Calculated properties

rutile TiO2 with 1 Hf for Ti in 8 formula units, (110) film clamped to the lattice of MoO2, space group Cm, the ideal rutile cell's axes a ≤ b by PBEsol (remark: the same calculation in PBEsol on the r2SCAN+rVV10 structure missed its lab check; for one orientation of the dopants) → electronic contribution to the permittivity along a 6.12, ion-clamped dielectric constant along b 6.12, clamped-ion dielectric constant in the c direction 7.65
rutile TiO2, (111) film clamped to the lattice of MoO2, space group C2/c, the ideal rutile cell's axes a ≤ b by r2SCAN+rVV10 (remark: not checked against measurements; from finite fields, so perhaps 2-3% low) → electronic contribution to the permittivity along a 5.64, ion-clamped dielectric constant along b 5.64, clamped-ion dielectric constant in the c direction 7.19
SrTiO$_3$ perovskite with 1 Zn on Ti sites and 1 oxygen vacancy per 8 f.u., minimum-energy configuration among those sampled, fully optimized, P1 symmetry, a ≤ b ≤ c in pseudocubic notation by PBEsol (remark: the same calculation in PBEsol on the r2SCAN+rVV10 structure missed its lab check) → electronic contribution to the permittivity along a 5.74, ion-clamped dielectric constant along b 5.81, clamped-ion dielectric constant in the c direction 5.87
perovskite SrTiO3 with 4 Ca for Sr in 8 formula units, one quasi-random cell, (001) film at +2% biaxial strain, space group Pm, pseudocubic axes a ≤ b by PBEsol on r2SCAN+rVV10 geometries (remark: this method missed its lab check; for one orientation of the dopants) → electronic contribution to the permittivity along a 5.35, ion-clamped dielectric constant along b 5.65, clamped-ion dielectric constant in the c direction 5.92
SrTiO$_3$ perovskite with 2 Y on Ti sites and 1 oxygen vacancy per 8 f.u., minimum-energy configuration among those sampled, fully optimized, P1 symmetry, a ≤ b ≤ c in pseudocubic notation by PBEsol (remark: the same calculation in PBEsol on the r2SCAN+rVV10 structure missed its lab check) → electronic contribution to the permittivity along a 5.00, ion-clamped dielectric constant along b 4.88, clamped-ion dielectric constant in the c direction 4.75
rutile-phase TiO$_2$ containing 4 Ga in place of Ti and 2 vacant O sites per 8 formula units, lowest-energy configuration found, relaxed to zero stress, space group P1, parent rutile axes with a ≤ b by PBEsol on r2SCAN+rVV10 geometries (remark: this method missed its lab check; the rutile cell is probably only metastable) → electronic contribution to the permittivity along a 5.10, ion-clamped dielectric constant along b 5.17, clamped-ion dielectric constant in the c direction 5.78
a (110) superlattice of rock-salt MgO and BeO, 2 and 1 cation planes in turn, stress-free, space group P21/m, pseudocubic axes a ≤ b by PBEsol (remark: the same calculation in PBEsol on the r2SCAN+rVV10 structure missed its lab check) → electronic contribution to the permittivity along a 3.14, ion-clamped dielectric constant along b 3.14, clamped-ion dielectric constant in the c direction 3.15
anatase TiO2 with 1 Sc for Ti and 1 Ta for Ti in 8 formula units, lowest arrangement found, stress-free, space group P-42m, the ideal anatase cell's axes a ≤ b by PBEsol on r2SCAN+rVV10 geometries (remark: this method missed its lab check) → electronic contribution to the permittivity along a 6.33, ion-clamped dielectric constant along b 6.33, clamped-ion dielectric constant in the c direction 5.72